ωB97M-V//ωB97X-D3(BJ) predicts that gaseous RhF5 (name: rhodium pentafluoride) has a contribution of rhodium 4d atomic orbitals to the molecular orbital holding the excess electron in the relaxed anion of 59 %, a contribution of fluorine 2p atomic orbitals to the molecular orbital holding the excess electron in the relaxed anion of 40 % and an rms radius of the anion orbital holding the extra electron after geometry relaxation of 1.4 Å. ωB97M-V//ωB97X-D3(BJ) predicts that gaseous Rh(PF3)4 (name: tetrakis(trifluorophosphine)rhodium) has a contribution of rhodium 4d atomic orbitals to the molecular orbital holding the excess electron in the relaxed anion of 44 %, a contribution of phosphorus 3p atomic orbitals to the molecular orbital holding the excess electron in the relaxed anion of 24 %, a contribution of phosphorus 3s atomic orbitals to the molecular orbital holding the excess electron in the relaxed anion of 14 %, a contribution of fluorine 2p atomic orbitals to the molecular orbital holding the excess electron in the relaxed anion of 10 %, a fraction of the relaxed anion's excess-electron orbital outside the occupied free-atom shells of 6 % and an rms radius of the anion orbital holding the extra electron after geometry relaxation of 1.8 Å. ωB97M-V//ωB97X-D3(BJ) gives gaseous Rh(OAc)2 (name: bis(acetato)rhodium) a contribution of rhodium 4d atomic orbitals to the molecular orbital holding the excess electron in the relaxed anion of 80 %, a contribution of rhodium 5s atomic orbitals to the molecular orbital holding the excess electron in the relaxed anion of 16 % and an rms radius of the anion orbital holding the extra electron after geometry relaxation of 1.3 Å. ωB97M-V//ωB97X-D3(BJ) gives gaseous RhFCl (name: chlorofluororhodium) a contribution of rhodium 4d atomic orbitals to the molecular orbital holding the excess electron in the relaxed anion of 58 %, a contribution of rhodium 5s atomic orbitals to the molecular orbital holding the excess electron in the relaxed anion of 31 %, a contribution of fluorine 2p atomic orbitals to the molecular orbital holding the excess electron in the relaxed anion of 5 %, a contribution of chlorine 3p atomic orbitals to the molecular orbital holding the excess electron in the relaxed anion of 4 % and an rms radius of the anion orbital holding the extra electron after geometry relaxation of 1.5 Å.